Simulation summary

rhombohedral Hf2AuC in #160 by r2SCAN+SOC => volume 16 Å³ per atom
orthorhombic TiCu5 in #65 by GGA-PBEsol => energy of formation 0.0 eV per atom
Ti3HfC3N in Amm2 by SevenNet-l3i5 (machine-learned potential) => bulk modulus 245 GPa
orthorhombic HgP2 in #33 by r²SCAN => volume 23 Å³ per atom
wurtz-stannite MnCu2SiS4 by optB86b-vdW+U => net moment 0.6 μB per atom
monoclinic PbZn3TeSe3 in #6 by PET-MAD-S 1.6 (machine-learned potential) (remark: without LO-TO splitting) => top optical phonon 220 cm⁻¹
BaInGeH in P3m1 by SevenNet-0 (machine-learned potential) => lowest optical phonon at the zone centre (negative if imaginary) 54.13 cm⁻¹
orthorhombic Tl2PdClBr3 in #38 by r2SCAN+SOC => computed band gap 0.9 eV